Computed values

1. tetragonal CuAl2O4(103) slab (I41/amd): r2SCAN+U+rVV10 (remark: may be polar) surface energy σ 1.87 J m-2
2. orthorhombic Na3VSe4 (Pnma): r2SCAN+rVV10 E_f -1.06 eV per atom
3. trigonal GaRe2O6 (P-31m): r2SCAN E_f -1.69 eV per atom
4. rhombohedral UZrN2 (R-3m): PBEsol site magnetic moment (max.) 0.80 Bohr magnetons, magnetization 0.00 T, abs((N_↑ − N_↓)/(N_↑ + N_↓)) at EF 0.00 %, energy by which FM order is favored over the best competing order -7 meV per magnetic atom
5. monoclinic LuTaO4 (P2/c): HSE06 computed energy band gap 6.03 eV
6. rhombohedral Dy2O3 (R-3c): DD-r2SCANH (remark: 4f levels left out) computed energy band gap 6.91 eV; vs experiment: Dy2O3 (Ia-3): band gap = 4.9 eV
7. tetragonal Zn8Be8Ge15OsN32(100) slab (P-4): r2SCAN (remark: may be polar) surface energy σ 2.15 J m-2
8. triclinic Ag8Mn7PoF48 (P1): r2SCAN+U density 4.68 g/cm3, signed distance to the hull of all other phases (positive above) 11 meV per atom
9. trigonal Na2NiPt2Si3 (P3m1): r2SCAN+rVV10 E_f -0.32 eV per atom
10. triclinic La2Bi4O9 (P-1): r2SCAN magnetic moment 0.00 μB per atom
11. rhombohedral MgSi(BO3)2 (R-3), element: O: r2SCAN-L volume coefficient of the mean ¹⁷O shielding constant σ -0.97 ppm per %, maximum span of the ¹⁷O chemical shielding tensor 131 ppm
12. tetragonal MoSn16Ge8Si7 (P-4): r2SCAN bulk modulus B 58 GPa